DFT results

formula	system	theory	remark	integrated IR absorption intensity per cell, polarised along the surface normal [km/mol]
2×1-reconstructed (100) face of silicon with one hydrogen atom chemisorbed on every dimer atom	band of the Mo-Cl stretch of Cl bonded to Mo (mixed with the skeletal bend at Mo bonded to Cl, two O and Si; one mode per cell) at the reacting site after the step Si-H* + MoO2Cl2 → Si-MoO2Cl* + HCl, slab model with a cell area of 1.2 nm²	r²SCAN+rVV10	not checked against measurements; this method's intensities are noisy on Si and Ge, and weak ones by twofold or more; the product may have lower forms	12